Relaxed structures from a DFT study of Na on Ge's site in Ge4Se3S (P-1)

They can include metastable forms and reference structures, such as a clean host or a free molecule. Learned potentials proposed many of the starting structures, and made any amorphous part.

A periodic cell (Ge31NaS8Se24, charge -1), relaxed in r2SCAN+rVV10:
64
Lattice="-11.7588 0.0165 -0.0215 3.5389 -2.9523 -10.8487 -3.7098 -11.5476 0.0072" pbc="T T T"
Na -11.506 -13.631 -9.826
Ge -5.836 -13.493 -9.474
Ge -9.385 -10.478 -9.454
Ge -1.057 -7.711 -9.487
Ge -6.989 -7.575 -9.517
Ge 1.264 -4.705 -9.45
Ge -3.391 -10.627 -9.408
Ge -4.556 -4.783 -9.385
Se -2.595 -13.778 -9.28
Se -0.078 -10.838 -9.268
Se -8.414 -13.817 -9.17
Se -5.925 -10.953 -9.227
Se -3.562 -8.081 -9.22
Se -9.465 -7.94 -9.206
Se -1.232 -5.154 -9.201
Se -7.069 -5.065 -9.124
S -2.952 -10.952 -7.052
S -8.884 -10.894 -7.069
S -10.02 -5.05 -7.053
Se -6.515 -8.014 -7.034
Se -0.653 -7.969 -6.986
S -4.096 -5.185 -7.023
Se -1.744 -2.24 -6.982
Ge -12.301 -10.541 -6.85
Se -7.638 -2.175 -6.948
Ge -2.886 -13.395 -6.83
Ge -6.496 -10.562 -6.762
Ge -8.869 -13.318 -6.667
Ge -4 -7.604 -6.732
Ge -9.914 -7.456 -6.711
Ge -1.708 -4.785 -6.719
Ge -7.635 -4.653 -6.602
Ge -8.906 -1.213 -4.355
Ge -10.203 -9.733 -4.168
Ge -2.037 -6.925 -4.152
Ge 0.443 -3.98 -4.172
Ge -3.14 -1.15 -4.159
Ge -4.354 -9.737 -4.134
Ge -7.906 -6.926 -4.133
Ge -5.461 -3.961 -4.128
Se -4.31 -12.286 -3.856
Se -10.148 -12.264 -3.821
S -7.832 -9.341 -3.771
S -1.963 -9.343 -3.809
Se -11.28 -6.498 -3.848
Se -5.399 -6.495 -3.802
S -8.931 -3.607 -3.826
S -3.08 -3.56 -3.786
Se -10.764 -9.347 -1.67
Se -11.847 -3.562 -1.678
Se -9.416 -0.693 -1.747
Se -4.862 -9.37 -1.633
Se -2.46 -6.452 -1.639
Se -8.358 -6.436 -1.627
Se -5.994 -3.573 -1.635
Se -3.555 -0.687 -1.63
Ge -13.256 -9.716 -1.497
Ge -7.379 -9.708 -1.381
Ge -8.512 -3.896 -1.432
Ge -2.612 -3.918 -1.41
Ge -0.152 -1.076 -1.408
Ge -10.85 -6.817 -1.328
Ge -4.946 -6.849 -1.277
Ge -6.066 -1.046 -1.307

A periodic cell (Ge31NaS8Se24, charge -1), relaxed in r2SCAN+rVV10:
64
Lattice="-11.7588 0.0165 -0.0215 3.5389 -2.9523 -10.8487 -3.7098 -11.5476 0.0072" pbc="T T T"
Ge -11.812 -13.329 -9.668
Ge -5.893 -13.445 -9.533
Ge -9.383 -10.539 -9.539
Ge -6.965 -7.675 -9.503
Ge 1.345 -4.714 -9.457
Ge -1.014 -7.681 -9.409
Ge -4.506 -4.839 -9.427
Se -8.388 -13.847 -9.264
Se -5.992 -10.909 -9.263
Se -0.096 -10.882 -9.311
Ge -3.424 -10.626 -9.301
Se -1.163 -5.112 -9.259
Se -2.541 -13.74 -9.237
Se -3.536 -8.06 -9.239
Se -9.462 -8 -9.237
Se -7.025 -5.15 -9.204
S -8.919 -10.931 -7.139
S -4.043 -5.193 -7.065
S -9.949 -5.04 -7.105
Se -7.632 -2.134 -7.135
S -3.189 -10.907 -6.972
Se -6.499 -8.023 -7.016
Se -1.809 -2.237 -7.036
Se -0.625 -7.885 -6.943
Ge -8.831 -13.319 -6.793
Ge -6.489 -10.58 -6.785
Ge -3.971 -7.619 -6.766
Ge -1.651 -4.804 -6.765
Ge -3.037 -13.244 -6.698
Ge -9.939 -7.455 -6.732
Ge -7.585 -4.66 -6.741
Na -12.21 -10.679 -6.473
Ge -4.334 -9.781 -4.233
Ge -1.988 -6.971 -4.248
Ge -3.139 -1.187 -4.172
Ge -10.21 -9.665 -4.077
Ge -7.876 -6.905 -4.145
Ge -5.437 -3.995 -4.15
Ge 0.426 -3.956 -4.135
Ge -9.048 -1.141 -4.077
Se -11.244 -6.481 -3.852
Se -4.327 -12.317 -3.84
Se -10.216 -12.241 -3.822
S -1.943 -9.389 -3.844
S -7.856 -9.326 -3.769
Se -5.38 -6.509 -3.791
S -3.057 -3.589 -3.797
S -8.943 -3.518 -3.799
Se -4.845 -9.408 -1.701
Se -2.414 -6.486 -1.703
Se -11.856 -3.576 -1.656
Se -5.972 -3.581 -1.658
Se -3.552 -0.688 -1.66
Se -10.776 -9.315 -1.63
Se -8.334 -6.429 -1.636
Se -9.461 -0.666 -1.623
Ge -13.313 -9.657 -1.47
Ge -7.354 -9.708 -1.382
Ge -2.607 -3.97 -1.412
Ge -8.477 -3.916 -1.408
Ge -10.84 -6.775 -1.323
Ge -6.046 -1.064 -1.331
Ge -0.211 -1.064 -1.314
Ge -4.873 -6.903 -1.22

A periodic cell (Ge31NaS8Se24, charge +1), relaxed in r2SCAN+rVV10 with forces of up to 0.10 eV/Å left:
64
Lattice="-11.7588 0.0165 -0.0215 3.5389 -2.9523 -10.8487 -3.7098 -11.5476 0.0072" pbc="T T T"
Ge -11.773 -13.435 -9.647
Ge -9.391 -10.548 -9.623
Ge -7.13 -7.655 -9.639
Ge -1.339 -7.694 -9.635
Ge -5.762 -13.416 -9.496
Ge -4.47 -4.766 -9.495
Ge -3.431 -10.378 -9.398
Se -3.887 -7.864 -9.395
Ge 1.404 -4.848 -9.358
Se -8.281 -13.764 -9.275
Se -0.052 -10.985 -9.349
Se -9.68 -7.999 -9.272
Se -7.014 -5.136 -9.309
Se -5.877 -10.909 -9.077
Se -1.115 -5.228 -9.091
Se -2.484 -13.839 -9.022
S -8.922 -10.941 -7.175
Se -1.33 -8.422 -7.087
Se -6.804 -7.938 -7.071
S -4.117 -5.074 -7.095
Se -7.515 -2.202 -7.137
S -2.725 -10.193 -7.044
S -9.75 -5.22 -7.03
Se -1.709 -2.294 -6.962
Ge -8.744 -13.338 -6.806
Ge -4.05 -7.512 -6.815
Ge -7.376 -4.723 -6.796
Ge -9.454 -7.601 -6.738
Ge -6.617 -10.464 -6.644
Ge -1.772 -4.824 -6.628
Na -11.775 -10.921 -6.491
Ge 0.727 -2.079 -6.485
Ge -4.35 -9.706 -4.158
Ge -11.231 -3.975 -4.221
Ge -3.115 -1.16 -4.165
Ge -7.892 -6.911 -4.094
Ge -2.099 -6.937 -4.128
Ge -5.464 -3.991 -4.144
Ge -8.993 -1.137 -4.06
Ge -10.239 -9.671 -4.029
Se -11.317 -6.493 -3.958
Se -4.28 -12.26 -3.915
Se -10.17 -12.253 -3.8
S -7.871 -9.329 -3.759
S -1.966 -9.339 -3.756
Se -5.421 -6.509 -3.75
S -3.066 -3.589 -3.828
S -8.895 -3.541 -3.81
Se -11.87 -3.561 -1.784
Se -4.863 -9.422 -1.646
Se -10.764 -9.305 -1.595
Se -8.39 -6.441 -1.648
Se -2.457 -6.447 -1.636
Se -5.963 -3.565 -1.647
Se -9.429 -0.666 -1.623
Se -3.505 -0.7 -1.636
Ge -2.631 -3.91 -1.466
Ge -13.299 -9.663 -1.409
Ge -7.369 -9.725 -1.381
Ge -10.901 -6.765 -1.403
Ge -8.487 -3.908 -1.413
Ge -0.186 -1.053 -1.382
Ge -6.006 -1.049 -1.317
Ge -4.906 -6.924 -1.153

A periodic cell (Ge31NaS8Se24, charge -1), relaxed in r2SCAN+rVV10:
64
Lattice="-11.7588 0.0165 -0.0215 3.5389 -2.9523 -10.8487 -3.7098 -11.5476 0.0072" pbc="T T T"
Ge -5.922 -13.411 -9.563
Ge -1.101 -7.655 -9.551
Ge -6.98 -7.614 -9.56
Ge -11.721 -13.459 -9.507
Ge -3.467 -10.534 -9.492
Ge -4.602 -4.72 -9.529
Ge -9.288 -10.554 -9.445
Ge 1.36 -4.842 -9.443
Se -2.479 -13.844 -9.244
Se -8.408 -13.748 -9.166
Se -5.977 -10.889 -9.221
Se -0.056 -10.923 -9.226
Se -9.468 -8.02 -9.233
Se -3.594 -8.014 -9.235
Se -7.094 -5.106 -9.16
Se -1.168 -5.144 -9.224
S -8.862 -10.878 -7.053
S -3.001 -10.936 -7.128
S -9.992 -5.14 -7.065
S -4.084 -5.134 -7.104
Se -1.725 -2.217 -7.05
Se -6.536 -7.964 -7.044
Se -0.663 -8.021 -7.031
Se -7.63 -2.179 -6.991
Ge -2.951 -13.368 -6.8
Ge -0.605 -10.535 -6.788
Ge -6.472 -10.494 -6.715
Ge -9.899 -7.556 -6.715
Ge -4.024 -7.528 -6.723
Ge -1.716 -4.767 -6.733
Ge -8.821 -13.286 -6.634
Ge -7.615 -4.719 -6.634
Na -12.892 -12.545 -4.338
Ge -10.141 -9.797 -4.153
Ge -11.261 -4.044 -4.175
Ge -6.84 -12.646 -4.094
Ge -4.332 -9.759 -4.076
Ge -2.027 -7.014 -4.119
Ge -7.947 -6.895 -4.103
Ge -5.478 -3.897 -4.107
Se -10.066 -12.27 -3.918
Se -5.428 -6.46 -3.86
S -8.935 -3.744 -3.904
Se -4.249 -12.27 -3.769
S -7.781 -9.324 -3.79
Se -11.294 -6.585 -3.831
S -3.086 -3.521 -3.808
S -1.956 -9.415 -3.71
Se -11.837 -3.595 -1.666
Se -10.728 -9.416 -1.636
Se -4.874 -9.314 -1.615
Se -8.343 -6.484 -1.603
Se -2.483 -6.43 -1.65
Ge -8.567 -3.907 -1.576
Se -6.014 -3.559 -1.644
Se -3.515 -0.677 -1.61
Ge -2.597 -3.893 -1.452
Ge -6.061 -1.009 -1.455
Se -9.41 -0.695 -1.53
Ge -7.388 -9.679 -1.42
Ge -4.98 -6.781 -1.365
Ge -13.242 -9.768 -1.316
Ge -10.834 -6.901 -1.327
Ge -0.101 -1.082 -1.247

A periodic cell (Ge31NaS8Se24, charge +1), relaxed in r2SCAN+rVV10 with forces of up to 0.11 eV/Å left:
64
Lattice="-11.7588 0.0165 -0.0215 3.5389 -2.9523 -10.8487 -3.7098 -11.5476 0.0072" pbc="T T T"
Ge -1.099 -7.669 -9.566
Ge -11.726 -13.442 -9.542
Ge -5.912 -13.449 -9.535
Ge -9.289 -10.557 -9.456
Ge -3.474 -10.568 -9.469
Ge -6.942 -7.656 -9.505
Ge 1.363 -4.835 -9.464
Ge -4.525 -4.816 -9.423
Se -2.482 -13.824 -9.283
Se -0.061 -10.917 -9.273
Se -8.395 -13.826 -9.188
Se -5.983 -10.923 -9.176
Se -9.443 -8.034 -9.243
Se -3.593 -8.035 -9.218
Se -7.038 -5.142 -9.198
Se -1.158 -5.148 -9.226
S -2.987 -10.961 -7.109
S -8.887 -10.905 -7.08
S -9.951 -5.139 -7.098
Se -6.537 -7.997 -7.003
Se -0.644 -8.027 -7.044
S -4.061 -5.177 -7.04
Se -1.741 -2.257 -7.024
Se -7.634 -2.202 -7.042
Ge -2.969 -13.402 -6.839
Ge -0.586 -10.537 -6.829
Ge -8.823 -13.316 -6.695
Ge -6.497 -10.536 -6.689
Ge -9.887 -7.557 -6.728
Ge -4.009 -7.589 -6.721
Ge -1.679 -4.801 -6.731
Ge -7.579 -4.745 -6.681
Na -12.874 -12.498 -4.485
Ge -2.028 -6.984 -4.158
Ge -11.233 -4.023 -4.225
Ge -10.158 -9.763 -4.124
Ge -4.345 -9.723 -4.089
Ge -5.516 -3.861 -4.052
Ge -6.895 -12.62 -4.035
Ge -7.959 -6.857 -4.048
Se -10.067 -12.241 -3.853
Se -11.285 -6.571 -3.854
S -8.935 -3.698 -3.861
Se -4.293 -12.24 -3.816
S -7.809 -9.286 -3.759
Se -5.451 -6.41 -3.811
S -3.122 -3.485 -3.798
S -1.966 -9.378 -3.739
Se -2.475 -6.418 -1.686
Se -11.837 -3.561 -1.723
Se -9.421 -0.66 -1.678
Se -10.766 -9.39 -1.603
Se -4.862 -9.313 -1.62
Se -6.042 -3.548 -1.578
Se -3.511 -0.661 -1.551
Se -8.38 -6.457 -1.546
Ge -8.592 -3.891 -1.544
Ge -2.592 -3.875 -1.451
Ge -13.268 -9.764 -1.357
Ge -7.384 -9.65 -1.393
Ge -10.874 -6.868 -1.353
Ge -6.058 -1.009 -1.399
Ge -4.96 -6.778 -1.321
Ge -0.103 -1.063 -1.336

A periodic cell (Ge71NaS18Se54, charge -1), relaxed in r2SCAN+rVV10:
144
Lattice="7.2487 8.5952 -10.8559 7.1351 8.7137 10.8612 10.3895 -8.62 10.8881" pbc="T T T"
S 5.504 6.418 -7.066
Ge 7.88 6.828 -6.737
Ge 7.562 4.642 -4.127
Ge 10.019 7.615 -4.125
Se 10.085 5.061 -3.851
S 12.401 7.993 -3.791
Se 4.7 2.192 -1.652
Se 10.582 2.179 -1.636
Se 7.12 5.091 -1.636
Se 13.001 5.084 -1.612
Se 9.5 7.952 -1.628
Se 11.919 10.858 -1.62
Ge 8.058 1.839 -1.436
Ge 2.172 1.864 -1.447
Ge 13.949 1.85 -1.398
Ge 4.605 4.724 -1.352
Ge 6.974 7.624 -1.418
Ge 12.856 7.622 -1.419
Ge 11.773 13.401 -1.416
Ge 10.492 4.717 -1.344
Ge 9.416 10.483 -1.32
Ge 6.042 1.081 1.34
Ge 17.779 1.134 1.277
Ge 11.895 1.069 1.357
Ge 10.879 6.819 1.373
Ge 15.66 12.631 1.365
Ge 8.489 3.909 1.451
Ge 16.781 6.82 1.48
Ge 13.325 9.681 1.458
Se 3.532 0.72 1.595
Se 9.386 0.685 1.621
Se 15.271 0.711 1.64
Se 5.95 3.609 1.634
Se 11.799 3.596 1.615
Se 17.707 3.606 1.581
Ge 14.388 3.855 1.589
Se 8.361 6.459 1.63
Se 10.788 9.36 1.647
Se 16.64 9.401 1.625
Se 13.15 12.231 1.633
Se 15.543 15.169 1.637
Se 14.258 6.428 1.658
S 2.996 3.583 3.744
S 4.121 -2.178 3.796
S 10 -2.221 3.809
Se 6.437 0.733 3.849
Se 18.202 0.763 3.809
S 8.911 3.556 3.809
S 7.858 9.334 3.796
S 13.763 9.318 3.817
Se 12.273 0.692 3.859
S 14.638 3.533 3.902
Se 5.375 6.503 3.85
Se 11.287 6.473 3.866
Se 17.15 6.605 3.938
Se 10.188 12.269 3.852
Se 16.059 12.287 3.855
Ge 6.501 -1.812 4.129
Ge 12.38 -1.833 4.141
Ge 8.965 1.137 4.119
Ge 3.075 1.172 4.076
Ge 14.792 1.198 4.144
Ge 5.382 3.948 4.115
Ge 11.333 3.907 4.106
Ge 7.905 6.901 4.114
Ge 13.83 6.881 4.117
Ge 19.602 6.968 4.149
Ge 10.245 9.713 4.127
Ge 16.16 9.693 4.118
Ge 12.718 12.706 4.117
Na 17.369 3.793 4.447
Ge 12.069 -3.967 6.735
Ge 8.653 -1.023 6.745
Ge 14.516 -1 6.741
Ge 5.092 1.819 6.734
Ge 10.973 1.787 6.743
Ge 13.475 4.735 6.685
Ge 7.57 4.775 6.722
Ge 9.901 7.585 6.724
Ge 15.825 7.55 6.676
Ge 12.37 10.552 6.722
Ge 18.265 10.553 6.738
Ge 6.215 -3.95 6.755
Ge 16.835 1.775 6.836
Ge 19.345 4.795 6.824
Se 14.598 -3.552 7.022
Se 7.62 2.226 7.007
Se 13.502 2.192 7.039
S 15.869 5.118 7.046
Se 12.425 8 7.007
Se 18.333 7.997 7.04
Se 8.728 -3.557 7.062
S 11.036 -0.631 7.087
S 16.912 -0.614 7.09
Se 19.381 2.215 7.072
S 9.953 5.159 7.058
S 21.704 5.152 7.094
S 14.754 10.935 7.057
S 20.644 10.931 7.086
Se 9.226 -6.453 9.219
Se 11.664 -3.535 9.232
Se 14.007 -0.662 9.245
Se 8.127 -0.649 9.232
Se 10.539 2.252 9.233
Se 7.041 5.132 9.211
Se 12.931 5.117 9.195
Se 9.456 8.033 9.216
Se 15.35 8.015 9.195
Se 16.412 2.243 9.287
Se 18.799 5.124 9.277
Se 21.225 8.021 9.251
Ge 10.405 4.796 9.427
Ge 16.256 4.804 9.425
Ge 11.483 -1 9.462
Ge 8.028 1.884 9.515
Ge 13.892 1.866 9.548
Ge 12.848 7.648 9.503
Ge 6.947 7.674 9.506
Ge 18.719 7.671 9.549
Ge 9.175 -3.934 9.62
Ge 12.922 -4.661 12.227
Ge 15.335 -1.779 12.243
Ge 14.275 4.017 12.22
Ge 20.173 3.997 12.243
Ge 11.913 1.127 12.297
Ge 17.812 1.076 12.319
Ge 10.817 6.892 12.283
Ge 16.698 6.863 12.3
Ge 22.588 6.896 12.317
Se 12.83 -2.108 12.506
Se 15.285 0.761 12.518
Se 17.663 3.619 12.509
Se 11.769 3.674 12.485
Se 14.177 6.545 12.498
Se 20.063 6.53 12.519
S 12.366 0.806 14.666
Se 14.69 3.678 14.723
Ge 14.738 1.129 14.998
Ge 11.319 4.11 14.98
Ge 17.21 4.075 14.999
Ge 14.404 -1.007 17.599
Ge 16.879 1.938 17.587
Se 16.934 -0.618 17.88
S 19.262 2.321 17.928

A periodic cell (Ge31NaS8Se24, net moment 1 μB), relaxed in HSE06:
64
Lattice="-11.7588 0.0165 -0.0215 3.5389 -2.9523 -10.8487 -3.7098 -11.5476 0.0072" pbc="T T T"
Ge -11.827 -13.326 -9.642
Ge -5.906 -13.437 -9.522
Ge -9.386 -10.529 -9.523
Ge -6.986 -7.657 -9.487
Ge 1.329 -4.704 -9.451
Ge -1.032 -7.655 -9.399
Ge -4.523 -4.838 -9.426
Se -8.402 -13.843 -9.271
Se -2.557 -13.729 -9.261
Se -6.004 -10.899 -9.287
Se -0.095 -10.882 -9.327
Ge -3.442 -10.625 -9.279
Se -3.549 -8.061 -9.269
Se -1.177 -5.094 -9.294
Se -9.487 -7.999 -9.23
Se -7.043 -5.133 -9.2
S -8.908 -10.923 -7.148
S -4.048 -5.197 -7.074
S -9.975 -5.03 -7.114
Se -7.65 -2.149 -7.134
S -3.216 -10.907 -6.963
Se -6.512 -8.029 -7.012
Se -1.828 -2.238 -7.034
Se -0.651 -7.847 -6.942
Ge -8.847 -13.308 -6.806
Ge -6.488 -10.587 -6.804
Ge -3.982 -7.618 -6.792
Ge -1.661 -4.81 -6.79
Ge -3.057 -13.244 -6.712
Ge -9.959 -7.437 -6.727
Ge -7.61 -4.67 -6.733
Na -12.231 -10.651 -6.485
Ge -4.313 -9.777 -4.221
Ge -1.972 -6.975 -4.212
Ge -3.109 -1.204 -4.167
Ge -7.857 -6.918 -4.122
Ge -5.421 -3.994 -4.146
Ge 0.43 -3.954 -4.119
Ge -10.199 -9.664 -4.049
Ge -9.027 -1.156 -4.048
Se -11.223 -6.487 -3.858
Se -4.288 -12.319 -3.849
Se -10.196 -12.238 -3.83
S -1.93 -9.391 -3.817
S -7.846 -9.333 -3.769
Se -5.352 -6.513 -3.814
S -3.042 -3.603 -3.792
S -8.945 -3.536 -3.791
Se -4.826 -9.417 -1.692
Se -2.408 -6.487 -1.679
Se -5.95 -3.591 -1.658
Se -3.538 -0.694 -1.668
Se -10.764 -9.335 -1.604
Se -8.332 -6.436 -1.629
Se -11.836 -3.587 -1.636
Se -9.453 -0.671 -1.601
Ge -13.302 -9.66 -1.458
Ge -7.337 -9.712 -1.397
Ge -2.592 -3.967 -1.422
Ge -8.457 -3.918 -1.415
Ge -6.031 -1.072 -1.353
Ge -4.878 -6.904 -1.263
Ge -10.833 -6.794 -1.339
Ge -0.198 -1.074 -1.336

A periodic cell (Ge31NaS8Se24, charge -1), relaxed in DD-RSH-CAM:
64
Lattice="-11.7588 0.0165 -0.0215 3.5389 -2.9523 -10.8487 -3.7098 -11.5476 0.0072" pbc="T T T"
Ge -11.808 -13.33 -9.673
Ge -5.898 -13.432 -9.53
Ge -9.382 -10.539 -9.545
Ge -6.97 -7.662 -9.51
Ge 1.342 -4.716 -9.457
Ge -1.018 -7.67 -9.416
Ge -4.508 -4.831 -9.431
Se -8.391 -13.84 -9.26
Se -5.998 -10.896 -9.265
Se -0.097 -10.879 -9.337
Ge -3.431 -10.623 -9.299
Se -1.17 -5.101 -9.259
Se -2.539 -13.739 -9.238
Se -3.535 -8.057 -9.227
Se -9.467 -7.998 -9.234
Se -7.029 -5.132 -9.212
S -8.908 -10.93 -7.152
S -4.047 -5.193 -7.071
S -9.957 -5.05 -7.11
Se -7.639 -2.14 -7.144
S -3.195 -10.919 -6.973
Se -6.507 -8.014 -7.02
Se -1.823 -2.236 -7.035
Se -0.639 -7.864 -6.943
Ge -8.842 -13.31 -6.782
Ge -6.493 -10.57 -6.782
Ge -3.979 -7.609 -6.755
Ge -1.661 -4.794 -6.763
Ge -3.042 -13.248 -6.702
Ge -9.947 -7.458 -6.726
Ge -7.6 -4.666 -6.744
Na -12.217 -10.661 -6.483
Ge -4.326 -9.784 -4.228
Ge -1.977 -6.972 -4.245
Ge -7.87 -6.91 -4.155
Ge -3.128 -1.194 -4.18
Ge -10.194 -9.67 -4.062
Ge -5.431 -3.998 -4.15
Ge 0.427 -3.959 -4.14
Ge -9.035 -1.161 -4.075
Se -11.229 -6.485 -3.851
Se -4.313 -12.32 -3.839
Se -10.2 -12.248 -3.815
S -1.943 -9.384 -3.829
S -7.846 -9.32 -3.766
Se -5.368 -6.516 -3.794
S -3.058 -3.588 -3.789
S -8.946 -3.531 -3.797
Se -4.844 -9.415 -1.696
Se -2.415 -6.492 -1.697
Se -11.846 -3.586 -1.657
Se -5.966 -3.586 -1.658
Se -3.549 -0.694 -1.664
Se -10.777 -9.329 -1.617
Se -8.339 -6.431 -1.648
Se -9.457 -0.664 -1.619
Ge -13.313 -9.658 -1.461
Ge -7.357 -9.713 -1.383
Ge -2.602 -3.972 -1.408
Ge -8.475 -3.914 -1.407
Ge -10.84 -6.787 -1.321
Ge -6.042 -1.068 -1.32
Ge -0.205 -1.072 -1.314
Ge -4.878 -6.904 -1.229

A periodic cell (Ge31NaS8Se24, net moment 1 μB), relaxed in DD-RSH-CAM:
64
Lattice="-11.7588 0.0165 -0.0215 3.5389 -2.9523 -10.8487 -3.7098 -11.5476 0.0072" pbc="T T T"
Ge -11.828 -13.326 -9.653
Ge -5.906 -13.438 -9.529
Ge -9.386 -10.531 -9.526
Ge -6.986 -7.659 -9.494
Ge 1.331 -4.707 -9.454
Ge -1.033 -7.659 -9.408
Ge -4.52 -4.841 -9.427
Se -8.404 -13.843 -9.271
Se -2.561 -13.727 -9.26
Se -6.003 -10.897 -9.288
Se -0.1 -10.879 -9.328
Ge -3.439 -10.624 -9.28
Se -3.552 -8.059 -9.27
Se -1.181 -5.095 -9.294
Se -9.49 -7.997 -9.231
Se -7.043 -5.134 -9.201
S -8.908 -10.922 -7.145
S -4.048 -5.197 -7.069
S -9.977 -5.031 -7.109
Se -7.652 -2.144 -7.135
S -3.212 -10.901 -6.958
Se -6.515 -8.026 -7.01
Se -1.831 -2.237 -7.031
Se -0.659 -7.852 -6.94
Ge -8.846 -13.307 -6.796
Ge -6.486 -10.587 -6.795
Ge -3.982 -7.619 -6.783
Ge -1.66 -4.813 -6.78
Ge -3.057 -13.24 -6.702
Ge -9.962 -7.439 -6.719
Ge -7.61 -4.668 -6.726
Na -12.23 -10.651 -6.485
Ge -4.311 -9.778 -4.232
Ge -1.972 -6.977 -4.225
Ge -5.421 -3.994 -4.155
Ge -3.11 -1.204 -4.179
Ge -10.198 -9.66 -4.054
Ge -7.859 -6.919 -4.132
Ge 0.43 -3.953 -4.127
Ge -9.031 -1.157 -4.055
Se -4.286 -12.323 -3.85
Se -11.219 -6.49 -3.86
Se -10.194 -12.24 -3.833
S -1.928 -9.392 -3.824
S -7.843 -9.334 -3.772
Se -5.349 -6.517 -3.813
S -3.042 -3.604 -3.796
S -8.943 -3.537 -3.796
Se -4.823 -9.418 -1.693
Se -2.404 -6.49 -1.681
Se -5.949 -3.59 -1.657
Se -3.534 -0.695 -1.668
Se -10.764 -9.334 -1.601
Se -8.33 -6.436 -1.629
Se -11.833 -3.587 -1.633
Se -9.45 -0.672 -1.598
Ge -13.305 -9.657 -1.456
Ge -7.339 -9.71 -1.393
Ge -2.594 -3.966 -1.419
Ge -8.46 -3.915 -1.412
Ge -10.834 -6.791 -1.329
Ge -6.031 -1.069 -1.346
Ge -0.198 -1.071 -1.326
Ge -4.876 -6.903 -1.25

A periodic cell (Ge31NaS8Se24, charge +1), relaxed in DD-RSH-CAM:
64
Lattice="-11.7588 0.0165 -0.0215 3.5389 -2.9523 -10.8487 -3.7098 -11.5476 0.0072" pbc="T T T"
Ge -11.774 -13.43 -9.655
Ge -9.39 -10.548 -9.629
Ge -1.343 -7.692 -9.633
Ge -7.134 -7.633 -9.633
Ge -5.768 -13.409 -9.493
Ge -4.476 -4.768 -9.501
Se -0.056 -10.977 -9.377
Ge -3.432 -10.364 -9.395
Se -3.893 -7.858 -9.392
Ge 1.407 -4.841 -9.367
Se -8.287 -13.766 -9.272
Se -9.678 -7.994 -9.278
Se -7.017 -5.114 -9.304
Se -5.881 -10.897 -9.079
Se -1.116 -5.22 -9.093
Se -2.487 -13.836 -9.021
S -8.913 -10.943 -7.19
Se -7.527 -2.213 -7.153
Se -1.361 -8.42 -7.087
Se -6.806 -7.926 -7.073
S -4.123 -5.081 -7.102
S -2.735 -10.183 -7.044
S -9.746 -5.219 -7.04
Se -1.729 -2.295 -6.959
Ge -8.759 -13.331 -6.796
Ge -4.062 -7.501 -6.807
Ge -7.385 -4.73 -6.786
Ge -9.449 -7.593 -6.736
Ge -6.619 -10.452 -6.646
Ge -1.782 -4.821 -6.636
Na -11.769 -10.909 -6.501
Ge 0.715 -2.06 -6.486
Ge -4.34 -9.713 -4.154
Ge -11.225 -3.981 -4.222
Ge -3.108 -1.169 -4.173
Ge -7.882 -6.918 -4.106
Ge -2.089 -6.944 -4.131
Ge -5.453 -3.993 -4.14
Ge -10.217 -9.679 -4.008
Se -11.309 -6.494 -3.953
Ge -8.981 -1.152 -4.045
Se -4.268 -12.271 -3.911
Se -10.155 -12.263 -3.793
S -7.857 -9.324 -3.762
Se -5.406 -6.519 -3.759
S -3.062 -3.589 -3.825
S -8.892 -3.549 -3.805
S -1.965 -9.334 -3.738
Se -11.863 -3.57 -1.789
Se -8.395 -6.442 -1.662
Se -4.86 -9.43 -1.643
Se -10.764 -9.317 -1.578
Se -2.464 -6.453 -1.639
Se -5.963 -3.573 -1.643
Se -9.425 -0.668 -1.607
Se -3.502 -0.708 -1.64
Ge -2.628 -3.914 -1.466
Ge -13.299 -9.667 -1.396
Ge -7.372 -9.73 -1.384
Ge -10.902 -6.774 -1.399
Ge -8.49 -3.907 -1.407
Ge -0.179 -1.063 -1.376
Ge -6.004 -1.055 -1.305
Ge -4.917 -6.927 -1.174

A periodic cell (Ge31NaS8Se24, charge -1), relaxed in HSE06:
64
Lattice="-11.7588 0.0165 -0.0215 3.5389 -2.9523 -10.8487 -3.7098 -11.5476 0.0072" pbc="T T T"
Ge -11.805 -13.333 -9.665
Ge -5.898 -13.43 -9.52
Ge -9.381 -10.539 -9.545
Ge -6.968 -7.668 -9.499
Ge 1.341 -4.714 -9.457
Ge -1.014 -7.671 -9.4
Ge -4.511 -4.829 -9.429
Se -8.389 -13.842 -9.257
Se -5.997 -10.898 -9.262
Se -0.092 -10.885 -9.343
Ge -3.431 -10.626 -9.295
Se -1.167 -5.102 -9.257
Se -2.536 -13.74 -9.237
Se -3.529 -8.062 -9.221
Se -9.463 -8.001 -9.233
Se -7.028 -5.139 -9.211
S -8.907 -10.932 -7.159
S -4.045 -5.192 -7.078
S -9.951 -5.045 -7.119
Se -7.633 -2.145 -7.147
S -3.204 -10.927 -6.975
Se -6.502 -8.02 -7.022
Se -1.822 -2.242 -7.039
Se -0.63 -7.854 -6.939
Ge -8.84 -13.312 -6.79
Ge -6.494 -10.575 -6.79
Ge -3.978 -7.609 -6.763
Ge -1.659 -4.795 -6.773
Ge -7.594 -4.667 -6.755
Ge -3.045 -13.253 -6.715
Ge -9.943 -7.452 -6.74
Na -12.213 -10.664 -6.486
Ge -4.331 -9.781 -4.214
Ge -1.98 -6.971 -4.237
Ge -3.127 -1.194 -4.168
Ge -10.199 -9.669 -4.055
Ge -7.874 -6.906 -4.146
Ge -5.432 -3.995 -4.139
Ge 0.427 -3.955 -4.128
Ge -9.033 -1.16 -4.067
Se -11.237 -6.481 -3.85
Se -4.316 -12.316 -3.838
Se -10.204 -12.244 -3.81
S -1.948 -9.383 -3.824
S -7.851 -9.319 -3.759
Se -5.374 -6.511 -3.792
S -3.058 -3.589 -3.782
S -8.947 -3.53 -3.786
Se -4.846 -9.414 -1.698
Se -2.418 -6.491 -1.703
Se -11.849 -3.583 -1.66
Se -5.966 -3.585 -1.659
Se -3.553 -0.69 -1.666
Se -10.778 -9.323 -1.62
Se -8.342 -6.429 -1.649
Se -9.461 -0.662 -1.622
Ge -13.31 -9.659 -1.463
Ge -7.356 -9.713 -1.385
Ge -2.6 -3.975 -1.411
Ge -8.472 -3.916 -1.405
Ge -10.842 -6.783 -1.334
Ge -6.043 -1.068 -1.328
Ge -0.207 -1.07 -1.327
Ge -4.881 -6.904 -1.247
